Crystal & Theory & Result \\
\hline
atomic N on Ir(111) & rev-vdW-DF2 & shortest adsorbate-to-substrate N–Ir bond distance 1.95 Å \\
NH3 on Al/Ir-terminated IrAl(110) & rev-vdW-DF2 & shortest adsorbate-to-substrate N–Ir bond distance 2.21 Å; d(N–H) in the adsorbate 1.02 Å \\